With revTPSS, we obtain for CdZnSn4O10 in #38 (remark: doubtful) a hole eff. mass (directional harmonic avg.) of 1.218 m_0.
With vdW-DF2, we obtain for InAl3O6 in #12 a hole eff. mass (directional harmonic avg.) of 1.183 m_0.
Calculations on BaPbHf2O6 in P4/mmm with DFT (PBEsol) (remark: doubtful) yield a hole eff. mass (directional harmonic avg.) of 1.600 m_0.
Calculations on CdZn3Se2Te2 in #6 (at a pressure of 1 GPa) with DFT-LDA (remark: doubtful) yield a hole eff. mass (directional harmonic avg.) of 0.438 m_0.
With DFT (PBEsol), we obtain for TiSiC2 in #186 a hole eff. mass (directional harmonic avg.) of 0.738 m_0.
With GLLB-SC, we obtain for InNbC2 in P63mc (-1.5% biaxial strain in the (0001) plane) a hole eff. mass (directional harmonic avg.) of 0.857 m_0.
Calculations on In4ScAl3N8 in #8 with DFT (PBE) yield a hole eff. mass (directional harmonic avg.) of 0.496 m_0.
Calculations on NaMgBO3 in #15 (uniaxial strain ∥ [100]: +1%, transverse dimensions constant) with DFT (PBEsol) (remark: doubtful) yield a hole eff. mass (directional harmonic avg.) of 1.614 m_0.
Calculations on Ge2N2O in #36 (uniaxial strain ∥ [001]: -1.5%, transverse dimensions constant) with DFT (PBEsol) yield a hole eff. mass (directional harmonic avg.) of 1.760 m_0, a ΔE vs. the undeformed cell of 2.497 meV per atom and a uniaxial stress (+ tensile, − compressive) of -3.345 GPa.
With DFT (PBEsol), we obtain for Cs2AlGaS4 in #5 (-2.4% (001) biaxial strain) a hole eff. mass (directional harmonic avg.) of 1.832 m_0, a ΔE vs. the undeformed cell of 4.301 meV per atom and a mean in-plane stress σ_∥ (positive = tensile) of -0.838 GPa.
Calculations on NaInClI in #123 with revPBE yield a hole eff. mass (directional harmonic avg.) of 0.253 m_0.
With DFT-LDA, we obtain for PbGeO2 in #99 a hole eff. mass (directional harmonic avg.) of 1.295 m_0, a Hill shear modulus of 28.45 GPa, a polycrystalline Young's modulus (Hill) of 72.68 GPa, an elastic stiffness coefficient c11 of 110.6 GPa and an elastic stiffness coefficient c12 of 100.5 GPa.
With DFT (PBE), we obtain for YGaAlN3 in P21 a hole eff. mass (directional harmonic avg.) of 1.360 m_0.
With r2SCAN meta-GGA, we obtain for Al4N3F3 in #5 (+2% (001) biaxial strain) a hole eff. mass (directional harmonic avg.) of 2.271 m_0, a ΔE vs. the undeformed cell of 7.531 meV per atom and a mean in-plane stress σ_∥ (positive = tensile) of 6.236 GPa.
Calculations on tetragonal zircon BiVO4 in #141 (uniaxial [110] strain of -2.4%) with GLLB-SC yield a hole eff. mass (directional harmonic avg.) of 0.896 m_0.
With DFT (PBEsol), we obtain for Y6GaAlN8 in P3m1 a hole eff. mass (directional harmonic avg.) of 0.475 m_0.